Calculated properties

PBEsol run on SrCaSn(110) surface in F-43m, #216, thickness t = 10.9 Å finished: surface formation energy = 0.60 J/m²
HSE06 run on Al5NP3As(100) surface in Imm2, #44, thickness t = 7.5 Å (remark: doubtful: it includes the strain energy of another functional's geometry) finished: surface formation energy = 0.86 J/m²